With DFT (r2SCAN), we obtain for Lu₂VAsO₈ (No. 119) an average electron effective mass of 2.17 m_e.
Calculations on AlIn₂Ga₃P₆ (No. 8) with DFT (r2SCAN) (remark: doubtful) yield an average electron effective mass of 0.26 m_e.
Calculations on In3Al3SbP2As3 (P31m) with DFT (r2SCAN) yield an average electron effective mass of 0.10 m_e.
Calculations on ordered Al₀.₄In₀.₂Ga₀.₄P (No. 44) with DFT-PBE yield an average electron effective mass of 0.18 m_e.
With r2SCAN+D4, we obtain for an ultrathin sheet of ordered H₂Mg₀.₅Cd₀.₅O₂ (No. 12) (2-layer) an average electron effective mass of 0.47 m_e.
With DFT-PBE, we obtain for SrCaScVO₆ (No. 82) (remark: doubtful) an average electron effective mass of 1.11 m_e.
Calculations on an ultrathin sheet of InSe (No. 160) (2-layer) with DFT-PBE yield an average electron effective mass of 0.16 m_e.
With revPBE, we obtain for ordered Sn₁.₅Ge₁.₅N₄ (No. 174) an average electron effective mass of 0.17 m_e.
Calculations on an ultrathin sheet of ordered W₀.₅Mo₀.₅S₀.₅Se₁.₅ (No. 8) (1-layer-thick film) with PBE+D3(BJ) (remark: doubtful) yield an average electron effective mass of 0.51 m_e.
Calculations on Sr2TiSnO6 (Fm-3m) with DFT (r2SCAN) (remark: doubtful) yield an average electron effective mass of 3.17 m_e.
With DFT-PBE, we obtain for ordered In₀.₅Al₀.₂₅Ga₀.₂₅S₀.₇₅Se₀.₂₅ (No. 6) an average electron effective mass of 0.38 m_e.
Calculations on an ultrathin sheet of MgCd₂Cl₆ (No. 162) (3-layer) with PBE+D3(BJ) yield an average electron effective mass of 0.41 m_e.